With harmonic transition-state theory on optB88-vdW//rev-vdW-DF2, we obtain for loss of one H atom from adsorbed NH2 to the surface, forming NH* and H*, on Si-terminated WSi2(112) in the tetragonal phase (remark: the same calculation in rev-vdW-DF2 missed its lab check on barriers; the surface itself rearranges) a log10(k1/s⁻¹), forward step, T = 200 °C of -4.9, a log10(k1/s⁻¹), forward step, T = 300 °C of -2.0, a log10(k1/s⁻¹), forward step, T = 400 °C of 0.1 and a log10 of the reverse rate constant in s⁻¹ at 300 °C, per site at unit coverages of -2.5.